Simulation summary

Q: What does MACE-MPA-0 (machine-learned potential) give for ordered Cu2SnSTe1.5Se0.5 (P1, triclinic)?
A: The bulk modulus K is 44 GPa.

Q: What does DFT-PBEsol give for Pd2InAl (P4/mmm)?
A: The bulk modulus K is 148 GPa.

Task: estimate the MACE-MPA-0 (machine-learned potential) result for Ag2NiSi (P63/mmc).
Answer: bulk modulus K 100 GPa

Q: What does DFT (r2SCAN) give for In3P2As (Pmn2_1, orthorhombic)?
A: The bulk modulus K is 65 GPa.